Simulation summary

Formula & Symmetry & System & Functional & Mean electron mass [m_e] \\
\hline
CdSSeTeZn$_2$ & #8 & - & rVV10 & 0.07 \\
Sr2SnI6 & C2/m & sheet, 1 layer & r²SCAN+D3(BJ) & 0.50 \\